compound; symmetry; system; method; result
Al1 Rh2 Ta1; I4/mmm, no. 139; (100) face, 10.1 Å thick film; HSEsol; theoretical VBM–CBM gap 0.00 eV
Pd2AuGa2; P4/mbm; -; hybrid DFT (HSE06); theoretical VBM–CBM gap 0.00 eV
Pt2 S1 Se5 Sn1; P3m1, no. 156; Te substituting for S (Te(S)), substituted fraction x = 1/4; r2SCAN+D3(BJ); "a-axis length 3.744 angstrom; c-axis lattice parameter 16.78 angstrom; ⟨d⟩ from the doped site to its 3 NNs 2.656 angstrom; relative change in volume per atom 1.322 %"
SrCaSn; Pnma; -; LAK; theoretical VBM–CBM gap 0.50 eV